Computed values

Measurements on the (110) surface of GaSb (F-43m) find an ionisation energy of 4.76 eV (single crystal, (110) face, photoelectric threshold). Within WC, zinc-blende GaSb (110) (thickness t = 12.8 Å) is found to have an ionization potential of 4.5 eV. The (11-20) face of magnesium zinc selenide MgZnSe2 (P3m1) (thickness t = 10.2 Å) was studied in PBE, where its ionization potential equals 5.9 eV. Within PBEsol, the (10-10) face of sodium lithium hydride NaLi2H3 (P-3m1) (thickness t = 7.9 Å) is found to have an ionization potential of 3.5 eV. The (010) face of strontium zinc tungsten oxide Sr2ZnWO6 (P2_1/c) (thickness t = 5.6 Å) was studied in PBE0@PBE, where its ionization potential equals 6.9 eV. A two-dimensional structure of hafnium zirconium selenide HfZrSe4 was studied in HSE06@PBE, where its ionization potential equals 5.9 eV. Within r2SCAN+D3(BJ), a sheet of Sb4SeTe5 (C2/m) (1 layer) is found to have an ionization potential of 5.0 eV. Within WC, tetragonal ZrO2 (100) (thickness t = 7.2 Å) is found to have an ionization potential of 6.0 eV. A (11-20) film of InGaAlAs3 (about 8 Å thick (on the ordered crystal's own axes), with P for the outermost As) was studied in HSE06@PBE, where its ionization potential equals 5.5 eV.